Computed values

tetragonal (P42/nmc) Hf0.5Zr0.5O2 with Er on 12.5% of the cation sites and compensating vacancies on 3.12% of the O sites, stress-free, one quasi-random Hf14Zr14Er4O62 cell by DFT (PBEsol) (remark: not checked against measurements) => shortest axis of the pseudocubic unit cell 5.098 Å, intermediate axis length of the pseudocubic unit cell 5.114 Å, length of the longest pseudocubic cell edge 5.119 Å
monoclinic ZrO2 of space group P21/c doped with Gd (3.12% of cation sites) and Sc (3.12% of cation sites), compensated by vacancies on 1.56% of O sites, cell and ions relaxed to zero stress, single Zr30GdScO63 SQS cell by r2SCAN meta-GGA (remark: not checked against measurements) => shortest axis of the pseudocubic unit cell 5.169 Å, intermediate axis length of the pseudocubic unit cell 5.236 Å, length of the longest pseudocubic cell edge 5.329 Å
Lu-doped tetragonal (P42/nmc) ZrO2 with Lu on 12.5% of cation sites and compensating vacancies on 3.12% of O sites, cell and ions relaxed to zero stress, single Zr28Lu4O62 SQS cell by r2SCAN+rVV10 (remark: not checked against measurements) => shortest axis of the pseudocubic unit cell 5.105 Å, intermediate axis length of the pseudocubic unit cell 5.111 Å, length of the longest pseudocubic cell edge 5.151 Å
monoclinic (P21/c) HfO2 with Mg on 3.12% of the cation sites and compensating vacancies on 1.56% of the O sites, clamped to the polar phase's (001) plane at 0% biaxial strain, in its own lowest orientation, one quasi-random Hf31MgO63 cell by DFT-LDA (remark: not checked against measurements) => shortest axis of the pseudocubic unit cell 4.975 Å, intermediate axis length of the pseudocubic unit cell 5.174 Å, length of the longest pseudocubic cell edge 5.213 Å
Y-doped tetragonal (P42/nmc) Hf0.5Zr0.5O2 with Y on 6.25% of cation sites and compensating vacancies on 1.56% of O sites, polar-phase (111) in-plane lattice, ε∥ = -2%, this phase in its lowest-energy epitaxial orientation, single quasirandom Hf15Zr15Y2O63 supercell by r2SCAN meta-GGA (remark: not checked against measurements; the tetragonal cell is distorted, and is tetragonal only on average) => shortest axis of the pseudocubic unit cell 5.095 Å, intermediate axis length of the pseudocubic unit cell 5.099 Å, length of the longest pseudocubic cell edge 5.229 Å
monoclinic P21/c HfO2 co-doped with Al (6.25%) and Ta (6.25%) on the cation sublattice, polar-phase (001) in-plane lattice, ε∥ = -2%, this phase in its lowest-energy epitaxial orientation, single quasirandom Hf28Al2Ta2O64 supercell by r2SCAN+rVV10 (remark: not checked against measurements) => shortest axis of the pseudocubic unit cell 4.880 Å, intermediate axis length of the pseudocubic unit cell 5.129 Å, length of the longest pseudocubic cell edge 5.308 Å
tetragonal P42/nmc ZrO2 with Zn and W substituting 3.12% and 3.12% of the cations, respectively, cell and ions relaxed to zero stress, single Zr30ZnWO64 SQS cell by r2SCAN meta-GGA (remark: not checked against measurements) => shortest axis of the pseudocubic unit cell 5.091 Å, intermediate axis length of the pseudocubic unit cell 5.093 Å, length of the longest pseudocubic cell edge 5.256 Å
monoclinic ZrO2 of space group P21/c doped with La (3.12% of cation sites) and Ga (3.12% of cation sites), compensated by vacancies on 1.56% of O sites, cell and ions relaxed to zero stress, single Zr30LaGaO63 SQS cell by r2SCAN+rVV10 (remark: not checked against measurements) => shortest axis of the pseudocubic unit cell 5.137 Å, intermediate axis length of the pseudocubic unit cell 5.220 Å, length of the longest pseudocubic cell edge 5.314 Å
Gd-doped tetragonal (P42/nmc) Hf0.5Zr0.5O2 with Gd on 6.25% of cation sites and compensating vacancies on 1.56% of O sites, polar-phase (001) in-plane lattice, ε∥ = 0%, this phase in its lowest-energy epitaxial orientation, single quasirandom Hf15Zr15Gd2O63 supercell by DFT-LDA (remark: not checked against measurements) => shortest axis of the pseudocubic unit cell 5.015 Å, intermediate axis length of the pseudocubic unit cell 5.040 Å, length of the longest pseudocubic cell edge 5.213 Å
tetragonal (P42/nmc) ZrO2 with Ti on 6.25% of the cation sites, clamped to the polar phase's (111) plane at 0% biaxial strain, in its own lowest orientation, one quasi-random Zr30Ti2O64 cell by DFT-LDA (remark: not checked against measurements) => shortest axis of the pseudocubic unit cell 5.025 Å, intermediate axis length of the pseudocubic unit cell 5.037 Å, length of the longest pseudocubic cell edge 5.117 Å
antipolar orthorhombic (Pbca) HfO2 where Sc occupies 6.25% of the cation sites and the O sublattice has 1.56% compensating and 1.56% uncompensated vacancies, cell and ions relaxed to zero stress, single Hf30Sc2O62 SQS cell by r2SCAN+rVV10 (remark: not checked against measurements) => shortest axis of the pseudocubic unit cell 4.992 Å, intermediate axis length of the pseudocubic unit cell 5.047 Å, length of the longest pseudocubic cell edge 5.212 Å
monoclinic P21/c Hf0.5Zr0.5O2 co-doped with Y (6.25%) and Ta (6.25%) on the cation sublattice, polar-phase (001) in-plane lattice, ε∥ = 0%, this phase in its lowest-energy epitaxial orientation, single quasirandom Hf14Zr14Y2Ta2O64 supercell by r2SCAN+rVV10 (remark: not checked against measurements) => shortest axis of the pseudocubic unit cell 5.050 Å, intermediate axis length of the pseudocubic unit cell 5.255 Å, length of the longest pseudocubic cell edge 5.264 Å
antipolar orthorhombic (Pbca) HfO2, stress-free by DFT (PBEsol) => shortest axis of the pseudocubic unit cell 4.991 Å, intermediate axis length of the pseudocubic unit cell 5.046 Å, length of the longest pseudocubic cell edge 5.218 Å
P42/nmc Hf0.5Zr0.5O2 containing 12.5 cation% Al, 6.25 cation% Ge and compensating vacancies on 3.12% of O sites, cell and ions relaxed to zero stress, single Hf13Zr13Al4Ge2O62 SQS cell by DFT-LDA (remark: not checked against measurements; the tetragonal cell is distorted, and is tetragonal only on average) => shortest axis of the pseudocubic unit cell 4.977 Å, intermediate axis length of the pseudocubic unit cell 4.981 Å, length of the longest pseudocubic cell edge 5.114 Å
Sr-doped m-ZrO2 (P21/c), 3.12 cat% Sr, with 1.56% compensating O vacancies, cell and ions relaxed to zero stress, single Zr31SrO63 SQS cell by r2SCAN+rVV10 (remark: not checked against measurements) => shortest axis of the pseudocubic unit cell 5.138 Å, intermediate axis length of the pseudocubic unit cell 5.244 Å, length of the longest pseudocubic cell edge 5.303 Å
antipolar orthorhombic (Pbca) HfO2 with Gd on 3.12% of the cation sites, Sc on 3.12% of the cation sites and compensating vacancies on 1.56% of the O sites, stress-free, one quasi-random Hf30GdScO63 cell by r2SCAN+rVV10 (remark: not checked against measurements) => shortest axis of the pseudocubic unit cell 5.011 Å, intermediate axis length of the pseudocubic unit cell 5.060 Å, length of the longest pseudocubic cell edge 5.229 Å
t-HfO2 (space group P42/nmc) with 6.25% Ce placed in adjacent cation planes in turn, the planes perpendicular to c of the polar phase, Hf30Ce2O64 periodic cell, no epitaxial constraint, relaxed lattice by r2SCAN+rVV10 => shortest axis of the pseudocubic unit cell 5.071 Å, intermediate axis length of the pseudocubic unit cell 5.073 Å, length of the longest pseudocubic cell edge 5.194 Å
monoclinic HfO2 (P21/c) with uncompensated O vacancies on 3.12% of O sites, Hf32O62 supercell in its lowest-energy orientation, clamped to the 0% biaxially strained (111) plane of the polar phase by r2SCAN meta-GGA (remark: not checked against measurements; the monoclinic phase is strongly distorted) => shortest axis of the pseudocubic unit cell 5.060 Å, intermediate axis length of the pseudocubic unit cell 5.174 Å, length of the longest pseudocubic cell edge 5.387 Å
non-polar orthorhombic (Pbcn) Hf0.5Zr0.5O2 with Ti on 6.25% of the cation sites, stress-free, one quasi-random Hf15Zr15Ti2O64 cell by r2SCAN+rVV10 (remark: not checked against measurements) => shortest axis of the pseudocubic unit cell 4.933 Å, intermediate axis length of the pseudocubic unit cell 5.178 Å, length of the longest pseudocubic cell edge 5.664 Å
Pbca ZrO2 with 3.12% Si cation-site substitution and 3.12% uncompensated O-site vacancies, cell and ions relaxed to zero stress, single Zr31SiO62 SQS cell by r2SCAN+rVV10 (remark: not checked against measurements) => shortest axis of the pseudocubic unit cell 5.017 Å, intermediate axis length of the pseudocubic unit cell 5.091 Å, length of the longest pseudocubic cell edge 5.263 Å
monoclinic Hf0.5Zr0.5O2, space group P21/c, polar-phase (111) in-plane lattice, ε∥ = -2%, this phase in its lowest-energy epitaxial orientation, single quasirandom Hf16Zr16O64 supercell by r2SCAN+rVV10 (remark: not checked against measurements; the monoclinic phase is strongly distorted) => shortest axis of the pseudocubic unit cell 5.041 Å, intermediate axis length of the pseudocubic unit cell 5.156 Å, length of the longest pseudocubic cell edge 5.351 Å
Al-doped tetragonal (P42/nmc) HfO2 with Al on 6.25% of cation sites and compensating vacancies on 1.56% of O sites, polar-phase (001) in-plane lattice, ε∥ = +1%, this phase in its lowest-energy epitaxial orientation, single quasirandom Hf30Al2O63 supercell by DFT (PBEsol) (remark: not checked against measurements; the tetragonal cell is distorted, and is tetragonal only on average) => shortest axis of the pseudocubic unit cell 5.023 Å, intermediate axis length of the pseudocubic unit cell 5.048 Å, length of the longest pseudocubic cell edge 5.271 Å
monoclinic (P21/c) HfO2 with Gd on 3.12% of cation sites and F on 1.56% of anion sites, cell and ions relaxed to zero stress, single Hf31GdO63F SQS cell by r2SCAN meta-GGA (remark: not checked against measurements) => shortest axis of the pseudocubic unit cell 5.130 Å, intermediate axis length of the pseudocubic unit cell 5.191 Å, length of the longest pseudocubic cell edge 5.307 Å
vacancy-compensated Ba-doped ZrO2 in the antipolar Pbca structure, 3.12% Ba on cation sites, 1.56% V_O on O sites, polar-phase (001) in-plane lattice, ε∥ = -2%, this phase in its lowest-energy epitaxial orientation, single quasirandom Zr31BaO63 supercell by DFT-LDA (remark: not checked against measurements) => shortest axis of the pseudocubic unit cell 4.917 Å, intermediate axis length of the pseudocubic unit cell 5.127 Å, length of the longest pseudocubic cell edge 5.238 Å